CoCsI4Li [P2_1/m] by r2SCAN+U+rVV10 -> energy above hull (E<sub>hull</sub>) 23 meV/atom, mass density 4.39 g/cm³, E<sub>form</sub> (SOC) -1.006 eV/atom
Ba<sub>3</sub>ZnMo<sub>2</sub>O<sub>9</sub> [No. 5] by r2SCAN+U -> m*<sub>h</sub>,b 2.7 m_0, hole effective mass at 7° from the c axis 5.0 m_0, m<sub>h</sub>* (7° from a*) 7.5 m_0